When cubic BiBaTlTeO6 (F-43m) is calculated with r²SCAN, the theoretical density is 8.33 g/cm3, the ΔE vs. competing phases is 32 meV atom⁻¹ and the atomisation energy per atom is 4.16 eV/atom.